First-principles data

| Formula | Case | Method | Result |
|---|---|---|---|
| the gas-phase protolysis Pt(CH3)3Cp + HI → Pt(CH3)2CpI + CH4 | - | ωB97X-D3(BJ) | d(Pt-C) for the reacting bond of reactant 1 2.05 Å; BO_Mayer(Pt–C) of the reacting bond in reactant 1 0.94; Hirshfeld atomic charge on platinum in reactant 1 0.49 e; reacting H-I bond distance in reactant 2 1.61 Å; Mayer bond order (MBO) of the reactive H–I bond in the second reactant 0.99 |
| reaction intermediate for the protolytic cleavage Pt(CH2CHCH2)2 + HI → Pt(CH2CHCH2)I + CH3CHCH2 (gas phase) | spin singlet, Pt-C retained and Pt-I formed, other reacting bonds absent | ωB97X-D3(BJ) | distance between the Pt and C atoms whose bond is broken in the reaction 2.16 Å; Pt–C Mayer BO (bond cleaved in the reaction) 1.60; distance between the H and I atoms whose bond is broken in the reaction 2.92 Å; H–I Mayer BO (bond cleaved in the reaction) 0.04; Pt–I separation for the bond created by the reaction 2.63 Å; Mayer bond order of the new Pt–I bond made by the reaction 0.74 |
| reactant complex of the gas-phase protolysis Pt(CH3)(cod)Cl + HCl → Pt(cod)Cl2 + CH4 | singlet; cod: 1,5-cyclooctadiene | ωB97X-D3(BJ) | distance between the Pt and C atoms whose bond is broken in the reaction 2.04 Å; Pt–C Mayer BO (bond cleaved in the reaction) 0.94; distance between the H and Cl atoms whose bond is broken in the reaction 1.30 Å; H–Cl Mayer BO (bond cleaved in the reaction) 0.89; Pt–Cl separation for the bond created by the reaction 3.69 Å; Mayer bond order of the new Pt–Cl bond made by the reaction 0.07 |